With HSE, we obtain for Cs2Li2HfSe4 [C222] a lattice constant a of 6.398 Å, a lattice constant b of 14.40 Å and a lattice constant c of 6.373 Å.
With r²SCAN, we obtain for PtCoNi2Si2 [P4mm] a lattice constant a of 3.457 Å, a lattice constant c of 5.958 Å, a density of 9.971 g/cm³, a mean distance to the nearest neighbour of 2.273 Å and a mean distance from Co to its 13 nearest neighbours of 2.701 Å.
Calculations on AgIn3Sn2S8 [R3m] with r²SCAN yield a lattice constant a of 7.980 Å and a lattice constant c of 18.16 Å.
With GGA-PBEsol, we obtain for substitutional Cl on the Se site (Cl_Se) (next to 3 Cr and 1 Cu) in CuInCr4Se8 [I-4m2] (1 out of 16) a lattice constant a of 7.445 Å, a lattice constant c of 10.53 Å, a mean distance from the doped site to its 4 nearest neighbours of 2.607 Å and a change in volume per atom of 0.773 %.